{"formula": "an O vacancy with added 2 F near the interface of amorphous HfO2 on amorphous SiO2", "case": "1.5 Å into the amorphous SiO2 from interface 1", "xc": "HSE06 hybrid DFT", "remark": "one site in one model; not checked against measurements", "Eb (positive = bound) vs. 2 isolated interstitial F atoms 4.8 Å into a-SiO2, EF at the VBM of a-HfO2 [eV]": 5.38, "dissociation energy into 2 separate interstitial F atoms 4.8 Å into amorphous SiO2 (positive if bound), Fermi level at midgap in amorphous HfO2 [eV]": 5.38, "binding energy (positive if bound) relative to 2 separate atoms of interstitial F 4.8 Å into the amorphous SiO2, Fermi level at the CBM of amorphous HfO2 [eV]": 1.12}